Calculated properties

tetragonal ordered Mg0.75Cd0.25S (P-4m2) | DFT-LDA | volume: 23 Å³ per atom
trigonal O6Ru2Sr (P-31m), +1.6% biaxial strain in the (10-10) plane, other dimensions held | r²SCAN | strain energy: 4.522 meV atom⁻¹ | mean biaxial stress (tension positive): 3.264 GPa
rhombohedral Al4CoIr2 (R-3m) | HSE | theoretical E_g: 0.0 eV
cubic ordered AlSb0.25As0.75 (Pm-3m) | HSE | DOS near E_F (about ±0.4 eV): 0.345 states/eV per atom | frequency of the highest optical mode at Γ in the computed cell: 301.9 cm^-1
monoclinic Bi2S2Te (C2/m), +0.75% uniaxial strain along [100] | HSE06+D3(BJ) | lowest ω_opt(Γ) (< 0 if imaginary): 47.91 cm^-1
orthorhombic NNiSn3 (Cmcm) | optPBE-vdW | DOS near E_F (about ±0.2 eV): 0.421 states/eV per atom
trigonal ordered Na0.5Li0.5BeSb (P-3m1), +1.2% uniaxial strain along [11-20] | GGA-PBEsol | theoretical minimum vertical band gap: 1.373 eV
orthorhombic PbSSeSn (Pmm2), +3% biaxial strain in the (100) plane | r²SCAN | lowest ω_opt(Γ) (< 0 if imaginary): -128.2 cm^-1
hexagonal LaZn3 (P6_3/mmc), on the lattice of LaAl3 | mBEEF | DOS near E_F (about ±0.2 eV): 0.824 states/eV per atom
tetragonal BaPtSiSn2 (I4mm) | MS1 | DOS near E_F (about ±0.2 eV): 0.291 states/eV per atom
monoclinic CaCd2Cs2Se4 (C2/m), -2% biaxial strain in the (010) plane | r²SCAN | volume: 32 Å³ per atom
tetragonal La2O5SrZn (I4/mcm) | r2SCAN+D3(BJ)-ATM | m_e*: 0.89 mₑ
orthorhombic Al6As2P3Sb (Pmm2) | GGA-PBEsol (remark: without LO-TO splitting) | highest Γ-point phonon frequency: 441 cm^-1
tetragonal C4Ca3Fe4La (I4mm), -1.5% biaxial strain in the (100) plane | r²SCAN | c: 16.14 Å | mass density: 4.632 g/cm3 | mean NN distance: 2.223 Å | distance from lanthanum to the closest atom in its first coordination shell: 2.822 Å | maximum first-shell bond length around lanthanum: 3.433 Å | (100) out-of-plane strain: 0.180 %
tetragonal CoNPdSr2 (P4/mmm) | DFT-LDA | DOS near E_F (about ±0.4 eV): 0.476 states/eV per atom
tetragonal CuRu2 (I4/mmm) | PET-OMat-S (machine-learned potential) | ΔH_f: 0.2 eV atom⁻¹